Computed values

α-Al$_{2}$O$_{3}$ in R-3c, no. 167, phosphorus hopping between interstitial positions, path: the lowest for long-range travel, charge -1 / DFT-PBEsol (remark: a rival form or path lies close; not checked against measurements) / lowest principal value of the saddle's elastic dipole less the ground state's orientation average (positive if it expands the crystal): -0.6 eV / middle principal value of the saddle's elastic dipole less the ground state's orientation average (positive if it expands the crystal): 4.7 eV / highest principal value of the saddle's elastic dipole less the ground state's orientation average (positive if it expands the crystal): 22.3 eV
4H-SiC, vacancy-assisted diffusion of substitutional phosphorus on silicon sites, path: the lowest for long-range travel within one plane, charge -2 / DFT-HSE06 (remark: a rival form or path lies close; the supercell may bias an open shell's anisotropy; not checked against measurements) / lowest principal value of the saddle's elastic dipole less the ground state's orientation average (positive if it expands the crystal): -15.7 eV / middle principal value of the saddle's elastic dipole less the ground state's orientation average (positive if it expands the crystal): -3.3 eV / highest principal value of the saddle's elastic dipole less the ground state's orientation average (positive if it expands the crystal): 9.7 eV
monoclinic HfO$_{2}$, palladium hopping between interstitial positions, path: the lowest for long-range travel within one plane, charge +2 / DFT-HSE06 (remark: not checked against measurements) / lowest principal value of the saddle's elastic dipole less the ground state's orientation average (positive if it expands the crystal): -6.1 eV / middle principal value of the saddle's elastic dipole less the ground state's orientation average (positive if it expands the crystal): 10.3 eV / highest principal value of the saddle's elastic dipole less the ground state's orientation average (positive if it expands the crystal): 31.4 eV
2H-AlN, vacancy-assisted diffusion of substitutional arsenic on nitrogen sites, path: the lowest for long-range travel within one plane, charge +1 / DFT-r2SCAN (remark: a rival form or path lies close; not checked against measurements) / lowest principal value of the saddle's elastic dipole less the ground state's orientation average (positive if it expands the crystal): -2.1 eV / middle principal value of the saddle's elastic dipole less the ground state's orientation average (positive if it expands the crystal): 1.7 eV / highest principal value of the saddle's elastic dipole less the ground state's orientation average (positive if it expands the crystal): 18.9 eV
alpha-quartz SiO$_{2}$, palladium hopping between interstitial positions, path: the lowest for long-range travel along one line, charge 0 / DFT-PBEsol (remark: a rival form or path lies close; not checked against measurements) / lowest principal value of the saddle's elastic dipole less the ground state's orientation average (positive if it expands the crystal): -3.5 eV / middle principal value of the saddle's elastic dipole less the ground state's orientation average (positive if it expands the crystal): 1.0 eV / highest principal value of the saddle's elastic dipole less the ground state's orientation average (positive if it expands the crystal): 4.7 eV
monoclinic ZrO$_{2}$ in P2$_{1}$/c, no. 14, boron hopping between interstitial positions, path: the lowest for long-range travel along one line, charge +3 / DFT-HSE06 (remark: a rival form or path lies close; not checked against measurements) / lowest principal value of the saddle's elastic dipole less the ground state's orientation average (positive if it expands the crystal): -14.1 eV / middle principal value of the saddle's elastic dipole less the ground state's orientation average (positive if it expands the crystal): -5.7 eV / highest principal value of the saddle's elastic dipole less the ground state's orientation average (positive if it expands the crystal): 6.1 eV
β-Si3N4 in P63/m, As migration by the interstitial mechanism, path: the lowest for long-range travel along one line, charge -1 / DFT-r2SCAN (remark: not checked against measurements) / lowest principal value of the saddle's elastic dipole less the ground state's orientation average (positive if it expands the crystal): -12.3 eV / middle principal value of the saddle's elastic dipole less the ground state's orientation average (positive if it expands the crystal): 1.0 eV / highest principal value of the saddle's elastic dipole less the ground state's orientation average (positive if it expands the crystal): 4.0 eV
wurtzite ZnO in P6$_{3}$mc, no. 186, nitrogen hopping between interstitial positions, path: the lowest for long-range travel, charge +1 / DFT-PBEsol (remark: a rival form or path lies close; the supercell may bias an open shell's anisotropy; not checked against measurements) / lowest principal value of the saddle's elastic dipole less the ground state's orientation average (positive if it expands the crystal): -5.4 eV / middle principal value of the saddle's elastic dipole less the ground state's orientation average (positive if it expands the crystal): -3.1 eV / highest principal value of the saddle's elastic dipole less the ground state's orientation average (positive if it expands the crystal): -1.9 eV
hexagonal GaN, chlorine hopping between interstitial positions, path: the lowest for long-range travel, charge +1 / DFT-HSE06 (remark: a rival form or path lies close; not checked against measurements) / lowest principal value of the saddle's elastic dipole less the ground state's orientation average (positive if it expands the crystal): -10.0 eV / middle principal value of the saddle's elastic dipole less the ground state's orientation average (positive if it expands the crystal): 1.0 eV / highest principal value of the saddle's elastic dipole less the ground state's orientation average (positive if it expands the crystal): 14.3 eV
cubic In$_{2}$O$_{3}$, calcium hopping between interstitial positions, path: the lowest for long-range travel, charge +2 / DFT-PBEsol (remark: not checked against measurements) / lowest principal value of the saddle's elastic dipole less the ground state's orientation average (positive if it expands the crystal): -3.0 eV / middle principal value of the saddle's elastic dipole less the ground state's orientation average (positive if it expands the crystal): 6.5 eV / highest principal value of the saddle's elastic dipole less the ground state's orientation average (positive if it expands the crystal): 14.2 eV
face-centered cubic Rh, helium hopping between interstitial positions, path: the lowest for long-range travel / DFT-r2SCAN (remark: the same calculation in PBEsol missed its lab check) / lowest principal value of the saddle's elastic dipole less the ground state's orientation average (positive if it expands the crystal): -1.3 eV / middle principal value of the saddle's elastic dipole less the ground state's orientation average (positive if it expands the crystal): 1.2 eV / highest principal value of the saddle's elastic dipole less the ground state's orientation average (positive if it expands the crystal): 4.3 eV
beta-Ga$_{2}$O$_{3}$, vacancy-assisted diffusion of substitutional zirconium on gallium sites, path: the lowest for long-range travel along one line, charge -2 / DFT-HSE06 (remark: depends on the cell's size; a rival form or path lies close; not checked against measurements) / lowest principal value of the saddle's elastic dipole less the ground state's orientation average (positive if it expands the crystal): -5.9 eV / middle principal value of the saddle's elastic dipole less the ground state's orientation average (positive if it expands the crystal): -0.3 eV / highest principal value of the saddle's elastic dipole less the ground state's orientation average (positive if it expands the crystal): 16.2 eV
zincblende SiGe, bromine hopping between interstitial positions, an ordered alloy, path: the lowest for long-range travel, charge -1 / DFT-HSE06 (remark: a rival form or path lies close; not checked against measurements) / lowest principal value of the saddle's elastic dipole less the ground state's orientation average (positive if it expands the crystal): -6.9 eV / middle principal value of the saddle's elastic dipole less the ground state's orientation average (positive if it expands the crystal): -0.2 eV / highest principal value of the saddle's elastic dipole less the ground state's orientation average (positive if it expands the crystal): 8.9 eV
A-La$_{2}$O$_{3}$, zirconium hopping between interstitial positions, path: the lowest for long-range travel within one plane, charge +4 / DFT-r2SCAN (remark: not checked against measurements) / lowest principal value of the saddle's elastic dipole less the ground state's orientation average (positive if it expands the crystal): -0.5 eV / middle principal value of the saddle's elastic dipole less the ground state's orientation average (positive if it expands the crystal): 6.2 eV / highest principal value of the saddle's elastic dipole less the ground state's orientation average (positive if it expands the crystal): 8.6 eV
α-Ti in P6$_{3}$/mmc, no. 194, vacancy-assisted diffusion of substitutional indium on titanium sites, path: the lowest for long-range travel within one plane / DFT-PBEsol (remark: a rival form or path lies close; this method missed its lab check) / lowest principal value of the saddle's elastic dipole less the ground state's orientation average (positive if it expands the crystal): -6.1 eV / middle principal value of the saddle's elastic dipole less the ground state's orientation average (positive if it expands the crystal): -1.4 eV / highest principal value of the saddle's elastic dipole less the ground state's orientation average (positive if it expands the crystal): 3.0 eV
B1 TaC, boron hopping between interstitial positions, path: the lowest for long-range travel / DFT-r2SCAN (remark: a rival form or path lies close; not checked against measurements) / lowest principal value of the saddle's elastic dipole less the ground state's orientation average (positive if it expands the crystal): -4.2 eV / middle principal value of the saddle's elastic dipole less the ground state's orientation average (positive if it expands the crystal): -1.8 eV / highest principal value of the saddle's elastic dipole less the ground state's orientation average (positive if it expands the crystal): 23.4 eV